Calculations on Ni3Al in Pmmn with PET-OMat-S (machine-learned potential) yield a formation energy from the elements of -0.40 eV atom⁻¹. When Ni3Al (α', Pm-3m) is measured, the formation enthalpy is -150.8 kJ/mol. Calculations on LaYBiTe in R3m with r2SCAN yield a formation energy from the elements of -1.48 eV atom⁻¹. With r2SCAN, we obtain for ZrNbTaAu2 in Cmcm a formation energy from the elements of -0.29 eV atom⁻¹. Calculations on Nb3Ge in Cmcm with PET-MAD-S 1.6 (machine-learned potential) yield a formation energy from the elements of -0.25 eV atom⁻¹. With LDA, we obtain for ordered AuInTe0.75Se1.25 in P1 (remark: doubtful: it includes the strain energy of another functional's geometry) a formation energy from the elements of -0.21 eV atom⁻¹. With PET-OMat-S (machine-learned potential), we obtain for ordered Sn0.125Si0.875C in Fmm2 a formation energy from the elements of -0.10 eV atom⁻¹. Calculations on CaRhGa3 in I4mm with r²SCAN+rVV10 yield a formation energy from the elements of -0.59 eV atom⁻¹. With HSE06, we obtain for CdSnGe2O6 in C2/c (remark: doubtful: it includes the strain energy of another functional's geometry) a formation energy from the elements of -1.47 eV atom⁻¹.